Simulation summary

PET-OMat-S (machine-learned potential) predicts that AlBiSbInO₆ (R3) (pressure: 2 GPa) has a V/N of 13.0 Å^3/atom.
optB88-vdW predicts that Sc₄BS₃ (Cmmm) has an electronic density of states near the Fermi level (within about 0.2 eV) of 0.279 states/eV per atom.